Simulation summary

a-Si₃N₄ with 4.3 NH₂/nm² and 4.3 NH/nm², reaction N-H* + SiHCl3 → N-SiHCl2* + HCl, surface cell area 1.16 nm² by optB88-vdW//r2SCAN+rVV10 (remark: not checked against measurements; its edge-sharing tetrahedra may be unusually reactive; one patch of a glass that a learned potential made; the adsorbed by-product has given its proton to another atom; the slab has a lower form) → energy of the adsorbed products relative to the separated reactants -1.01 eV, by-product desorption energy 0.81 eV
native oxide of tungsten, modeled as amorphous WO₃ with 4.1 OH per nm², reaction O-[C3H9Si]* + Hf(NMe2)4 → O-Hf(NMe2)3* + [C3H9Si]NMe2 (Hf(NMe2)4 = tetrakis(dimethylamido)hafnium) at a full inhibitor layer of (dimethylamino)trimethylsilane (bound by SiMe3(NMe2) + H* → SiC3H9* + C2H7N; 2.7 per nm²), less one molecule per cell,, surface cell area 1.46 nm² by HSE06-D3(BJ)//r2SCAN+rVV10 (remark: not checked against measurements; one patch of a glass that a learned potential made) → energy of the adsorbed products relative to the separated reactants 0.17 eV, E(separated products) − E(separated reactants) -0.75 eV
I atom transfer from adsorbed SiF₂I₂ to the Si-terminated (112) surface of tetragonal WSi₂, leaving SiF₂I* by r2SCAN+rVV10//rev-vdW-DF2 (remark: not checked against measurements) → ΔEr (each adsorbed species calculated separately) -1.65 eV
amorphous SiO₂ surface with an OH density of 4.1 nm⁻², reaction O-H* + Hf(NMe2)4 → O-Hf(NMe2)3* + HNMe2 (Hf(NMe2)4 = tetrakis(dimethylamido)hafnium) at a full inhibitor layer of CF3COOH (bound by CF3COOH + OH* → C2O2F3* + H2O; 3.4 per nm²), surface cell area 1.45 nm² by optB88-vdW//r2SCAN+rVV10 (remark: not checked against measurements; one patch of a glass that a learned potential made; the slab has a lower form) → energy of the adsorbed products relative to the separated reactants -1.06 eV, E(separated products) − E(separated reactants) -0.65 eV
H atom transfer from adsorbed SiHCl to the Si-terminated C54-TiSi₂(111) surface, leaving SiCl* by r2SCAN+rVV10//rev-vdW-DF2 (remark: not checked against measurements) → ΔEr (each adsorbed species calculated separately) 0.12 eV
bare Ge(001)-2×1 surface, reaction In (second layer) + Ge (top layer) → In (top layer) + Ge (second layer) (direct exchange between the top two layers; the two bonded atoms swap places directly, with no adatom or vacancy to help), 2.56 nm² supercell by HSE06-D3(BJ)//r2SCAN+rVV10 (remark: not checked against measurements) → energy of the products relative to the reactants -0.54 eV, reaction energy for forming the product at the most favourable site found -0.64 eV
the reaction CHOH* → COH* + H* on Al-terminated RuAl(100) by optB88-vdW//rev-vdW-DF2 (remark: not checked against measurements) → ΔEr (each adsorbed species calculated separately) 0.50 eV
reaction cyclo[C(CH(CH3)2)CH(O)CHC(CH3)CHCH]* → cymene* + O* on Ru(0001), cymene: p-cymene by optB88-vdW//rev-vdW-DF2 (remark: not checked against measurements) → ΔEr (each adsorbed species calculated separately) -1.42 eV
Si₀.₅Ge₀.₅(001)-(2×1) with H background coverage around the reaction site, fully strained to Si (−2.0%), reaction Cl* + H* → HCl(g) (recombinative desorption) at the two atoms of one dimer (Si-Cl and Ge-H), 2.36 nm² supercell by HSE06-D3(BJ)//r2SCAN+rVV10 (remark: not checked against measurements; one random arrangement of the alloy) → ΔE to the non-interacting products (reaction energy) 2.59 eV
reaction cyclo[C(CH3)(O)CHCHCHCH]* → (MeCp)* + O* on Rh(111) by r2SCAN+rVV10//rev-vdW-DF2 (remark: not checked against measurements; the slab's lower magnetic state isn't used) → ΔEr (each adsorbed species calculated separately) -1.05 eV
clean TiN(100), reaction MoF6 → MoF5* + F* at a full inhibitor layer of bis(dimethylamino)dimethylsilane (bound by SiMe2(NMe2)2 → SiC4H12N* + C2H6N*; 1.1 per nm²), surface cell area 1.78 nm² by optB88-vdW//r2SCAN+rVV10 (remark: not checked against measurements; its electronic state is in doubt) → energy of the adsorbed products relative to the separated reactants -5.98 eV
scission of surface-bound CH₂C into surface-bound CH₂ and a carbon adatom on the Si termination of CoSi₂(111) by r2SCAN+rVV10//rev-vdW-DF2 (remark: not checked against measurements; the surface itself rearranges) → ΔEr (each adsorbed species calculated separately) 0.73 eV
hydroxylated monoclinic ZrO2(-111), with 4.5 bridging OH per nm², reaction SiMe2(NMe2)2 → SiMe2(NMe2)* + NMe2* (SiMe2(NMe2)2 = bis(dimethylamino)dimethylsilane), 1.33 nm² cell by rev-vdW-DF2//r2SCAN+rVV10 (remark: not checked against measurements) → reaction energy to the adsorbed products relative to the separated reactants (annealed surface) -0.94 eV
bond scission of adsorbed COOH that gives COH* and O* on tungsten (110) by rev-vdW-DF2 (remark: not checked against measurements) → ΔEr (each adsorbed species calculated separately) -1.68 eV
amorphous Ta2O5 with 4.7 OH per nm², reaction [C2H5O]* + Ru(tmm)(CO)3 → [C2H5O]Ru(tmm)(CO)2* + CO (Ru(tmm)(CO)3 = tricarbonyl(trimethylenemethane)ruthenium) at a full inhibitor layer of ethanol (bound by EtOH + OH* → C2H5O* + H2O; 4.7 per nm²), 1.27 nm² cell by rev-vdW-DF2//r2SCAN+rVV10 (remark: not checked against measurements; one patch of a glass that a learned potential made; the slab has a lower form) → E(separated products) − E(separated reactants) 1.77 eV
cleavage of hydrogen from surface-bound CH₂OH, with CHOH and H both staying adsorbed, on NbSi₂(10-12) terminated by silicon by RPBE//rev-vdW-DF2 (remark: not checked against measurements; the surface itself rearranges) → ΔEr (each adsorbed species calculated separately) 0.46 eV
PH₃* → PH₂* + H* on Ru/Si-terminated RuSi(110) with the CsCl structure by rev-vdW-DF2 (remark: not checked against measurements) → ΔEr (each adsorbed species calculated separately) -0.16 eV
Br atom transfer from adsorbed SiHBr₂ to the Si-terminated (112) surface of tetragonal MoSi₂, leaving SiHBr* by optB88-vdW//rev-vdW-DF2 (remark: not checked against measurements) → ΔEr (each adsorbed species calculated separately) -0.36 eV
the reaction Sc(cyclo[CCHCHCHCH])(Cp)* → Sc(Cp)* + cyclo[CCHCHCHCH]* on Al/Sc-terminated Al3Sc(111) by rev-vdW-DF2 (remark: this method puts whole depositions too far uphill) → ΔEr (each adsorbed species calculated separately) 0.46 eV
Mo(110) (clean surface), reaction [O]* + MoO2(acac)2 → acac* + [O]MoO2(acac) (MoO2(acac)2 = bis(acetylacetonato)dioxomolybdenum) at a full inhibitor layer of acetic acid (bound by AcOH → C2H3O* + O* + ½ H2; 3.9 per nm²), surface cell area 1.54 nm² by r2SCAN+rVV10 (remark: not checked against measurements) → E(separated products) − E(separated reactants) 2.74 eV
surface step Pt(CH₃)₂* + O* → Pt(CH₂)(CH₃)* + OH* on the (111) face of platinum by rev-vdW-DF2 (remark: this method puts whole depositions too far uphill) → ΔEr (each adsorbed species calculated separately) -0.31 eV
cyclo[CH₂CH₂CH₂CH₂CHCH]* → cyclo[CH₂CH₂CH₂CHCHCH]* + H* on Ir(111) by r2SCAN+rVV10//rev-vdW-DF2 (remark: not checked against measurements) → ΔEr (each adsorbed species calculated separately) -0.70 eV
cleavage of fluorine from surface-bound AlFI₃, with AlI₃ and F both staying adsorbed, on Al₃Ta(110) terminated by aluminum by rev-vdW-DF2 (remark: this method puts whole depositions too far uphill; an adsorbate has partly split) → ΔEr (each adsorbed species calculated separately) -0.41 eV
the reaction Ni(CO)* → Ni* + CO* on Ni(111) by rev-vdW-DF2 (remark: this method puts whole depositions too far uphill) → ΔEr (each adsorbed species calculated separately) -0.03 eV